{"formula": "Al1 Sn3 Sr4", "sg": "Pmm2, #25", "xc": "r²SCAN", "G [GPa]": 25.1, "elastic modulus (E) [GPa]": 61.0, "Poisson's ratio ν": 0.21, "theoretical density [g/cm3]": 4.41, "modulus of hydrostatic compression [GPa]": 35.5, "Ranganathan–Ostoja-Starzewski anisotropy index": 0.19}
{"formula": "Zr2PdPt", "sg": "Pmn21", "xc": "r²SCAN", "G [GPa]": 42.1, "elastic modulus (E) [GPa]": 116, "Poisson's ratio ν": 0.38, "theoretical density [g/cm3]": 10.5, "modulus of hydrostatic compression [GPa]": 159, "Ranganathan–Ostoja-Starzewski anisotropy index": 1.1}
{"formula": "CsNdO2", "sg": "P63/mmc", "xc": "r²SCAN", "G [GPa]": 36.7, "elastic modulus (E) [GPa]": 95.0, "Poisson's ratio ν": 0.29, "theoretical density [g/cm3]": 6.34, "modulus of hydrostatic compression [GPa]": 75.0, "Ranganathan–Ostoja-Starzewski anisotropy index": 1.6, "lab value": "CsNdO2 (β-RbScO2 type, P-6m2): density 6.28 g/cm³ (powder)"}
{"formula": "ordered CdTe0.25Se0.75", "sg": "P-43m, #215", "xc": "r2SCAN+rVV10", "G [GPa]": 14.0, "elastic modulus (E) [GPa]": 38.6, "Poisson's ratio ν": 0.37, "theoretical density [g/cm3]": 5.66, "modulus of hydrostatic compression [GPa]": 50.8, "Ranganathan–Ostoja-Starzewski anisotropy index": 1.2}
{"formula": "Ba2 Hf1 O4", "sg": "Pbam, #55", "xc": "r²SCAN", "G [GPa]": 44.6, "elastic modulus (E) [GPa]": 117, "Poisson's ratio ν": 0.32, "theoretical density [g/cm3]": 7.29, "modulus of hydrostatic compression [GPa]": 106, "Ranganathan–Ostoja-Starzewski anisotropy index": 1.0}
{"formula": "B2 Ru2 Si1", "sg": "I4/mmm, #139", "xc": "r²SCAN", "G [GPa]": 176, "elastic modulus (E) [GPa]": 442, "Poisson's ratio ν": 0.26, "theoretical density [g/cm3]": 8.10, "modulus of hydrostatic compression [GPa]": 299, "Ranganathan–Ostoja-Starzewski anisotropy index": 0.29}
{"formula": "HfCoPtZn", "sg": "F-43m", "xc": "r²SCAN", "G [GPa]": 62.5, "elastic modulus (E) [GPa]": 168, "Poisson's ratio ν": 0.34, "theoretical density [g/cm3]": 13.7, "modulus of hydrostatic compression [GPa]": 175, "Ranganathan–Ostoja-Starzewski anisotropy index": 1.1}
{"formula": "Sc2GaSn", "sg": "P21/m", "xc": "r²SCAN", "G [GPa]": 47.8, "elastic modulus (E) [GPa]": 120, "Poisson's ratio ν": 0.25, "theoretical density [g/cm3]": 5.30, "modulus of hydrostatic compression [GPa]": 79.6, "Ranganathan–Ostoja-Starzewski anisotropy index": 0.76}
{"formula": "F6 K1 Mn1 Rb1", "sg": "F-43m, #216", "xc": "r2SCAN+U", "G [GPa]": 10.0, "elastic modulus (E) [GPa]": 26.1, "Poisson's ratio ν": 0.30, "theoretical density [g/cm3]": 3.39, "modulus of hydrostatic compression [GPa]": 21.8, "Ranganathan–Ostoja-Starzewski anisotropy index": 0.02}
{"formula": "Ge4 Ni4 Sc3", "sg": "Immm, #71", "xc": "r²SCAN", "G [GPa]": 85.7, "elastic modulus (E) [GPa]": 213, "Poisson's ratio ν": 0.25, "theoretical density [g/cm3]": 6.68, "modulus of hydrostatic compression [GPa]": 140, "Ranganathan–Ostoja-Starzewski anisotropy index": 0.05}
{"formula": "Ti2MoNi", "sg": "Fm-3m", "xc": "r²SCAN", "G [GPa]": 83.4, "elastic modulus (E) [GPa]": 217, "Poisson's ratio ν": 0.30, "theoretical density [g/cm3]": 7.24, "modulus of hydrostatic compression [GPa]": 179, "Ranganathan–Ostoja-Starzewski anisotropy index": 0.14}
{"formula": "Ba(OH)2", "sg": "P21/c", "xc": "r²SCAN", "G [GPa]": 21.8, "elastic modulus (E) [GPa]": 56.7, "Poisson's ratio ν": 0.30, "theoretical density [g/cm3]": 4.58, "modulus of hydrostatic compression [GPa]": 47.1, "Ranganathan–Ostoja-Starzewski anisotropy index": 0.19, "lab value": "density 4.495 g/cm³ (monoclinic)"}
{"formula": "Ruddlesden-Popper BaLa2Fe2O7", "xc": "r2SCAN+U", "G [GPa]": 80.2, "elastic modulus (E) [GPa]": 206, "Poisson's ratio ν": 0.28, "theoretical density [g/cm3]": 6.57, "modulus of hydrostatic compression [GPa]": 159, "Ranganathan–Ostoja-Starzewski anisotropy index": 0.15}
{"formula": "Bi12NbO20", "sg": "I23", "xc": "r²SCAN", "G [GPa]": 29.9, "elastic modulus (E) [GPa]": 75.8, "Poisson's ratio ν": 0.27, "theoretical density [g/cm3]": 8.84, "modulus of hydrostatic compression [GPa]": 54.2, "Ranganathan–Ostoja-Starzewski anisotropy index": 0.32}
{"formula": "C4H7NO2S", "sg": "P212121, #19", "xc": "r2SCAN+rVV10", "G [GPa]": 9.5, "elastic modulus (E) [GPa]": 24.6, "Poisson's ratio ν": 0.29, "theoretical density [g/cm3]": 1.67, "modulus of hydrostatic compression [GPa]": 19.2, "Ranganathan–Ostoja-Starzewski anisotropy index": 0.39}
{"formula": "Ba1 Ca1 Ge2 Ni3", "sg": "Pmma, #51", "xc": "r²SCAN", "G [GPa]": 35.2, "elastic modulus (E) [GPa]": 89.4, "Poisson's ratio ν": 0.27, "theoretical density [g/cm3]": 5.91, "modulus of hydrostatic compression [GPa]": 61.7, "Ranganathan–Ostoja-Starzewski anisotropy index": 1.5}
{"formula": "YPdPtIn", "sg": "P63mc", "xc": "r²SCAN", "G [GPa]": 37.8, "elastic modulus (E) [GPa]": 103, "Poisson's ratio ν": 0.36, "theoretical density [g/cm3]": 10.4, "modulus of hydrostatic compression [GPa]": 121, "Ranganathan–Ostoja-Starzewski anisotropy index": 0.07}
{"formula": "O6 Sc1 Sr2 Zr1", "sg": "P21/c, #14", "xc": "r²SCAN", "G [GPa]": 67.5, "elastic modulus (E) [GPa]": 174, "Poisson's ratio ν": 0.29, "theoretical density [g/cm3]": 4.90, "modulus of hydrostatic compression [GPa]": 139, "Ranganathan–Ostoja-Starzewski anisotropy index": 0.10}
{"formula": "In4 Ir1 Pd2", "sg": "I4/mmm, #139", "xc": "r²SCAN", "G [GPa]": 31.6, "elastic modulus (E) [GPa]": 87.5, "Poisson's ratio ν": 0.39, "theoretical density [g/cm3]": 10.7, "modulus of hydrostatic compression [GPa]": 129, "Ranganathan–Ostoja-Starzewski anisotropy index": 3.1}
{"formula": "Au1 In1 Ti2", "sg": "P4/mmm, #123", "xc": "r²SCAN", "G [GPa]": 55.5, "elastic modulus (E) [GPa]": 145, "Poisson's ratio ν": 0.31, "theoretical density [g/cm3]": 9.45, "modulus of hydrostatic compression [GPa]": 127, "Ranganathan–Ostoja-Starzewski anisotropy index": 1.6}
{"formula": "Pd2 Pt3 W1", "sg": "Cmmm, #65", "xc": "r²SCAN", "G [GPa]": 99.1, "elastic modulus (E) [GPa]": 263, "Poisson's ratio ν": 0.33, "theoretical density [g/cm3]": 18, "modulus of hydrostatic compression [GPa]": 255, "Ranganathan–Ostoja-Starzewski anisotropy index": 0.31}
{"formula": "Ba1 O3 V1", "sg": "P1, #1", "xc": "r2SCAN+U", "G [GPa]": 70.8, "elastic modulus (E) [GPa]": 178, "Poisson's ratio ν": 0.25, "theoretical density [g/cm3]": 6.02, "modulus of hydrostatic compression [GPa]": 121, "Ranganathan–Ostoja-Starzewski anisotropy index": 0.30}
{"formula": "As2 K2 Pt1", "sg": "Cmcm, #63", "xc": "r2SCAN+rVV10", "G [GPa]": 13.8, "elastic modulus (E) [GPa]": 35.2, "Poisson's ratio ν": 0.28, "theoretical density [g/cm3]": 5.15, "modulus of hydrostatic compression [GPa]": 26.0, "Ranganathan–Ostoja-Starzewski anisotropy index": 0.80}
{"formula": "Ge2 La3 Ni2", "sg": "Immm, #71", "xc": "r²SCAN", "G [GPa]": 21.8, "elastic modulus (E) [GPa]": 59.3, "Poisson's ratio ν": 0.36, "theoretical density [g/cm3]": 6.80, "modulus of hydrostatic compression [GPa]": 70.4, "Ranganathan–Ostoja-Starzewski anisotropy index": 2.3}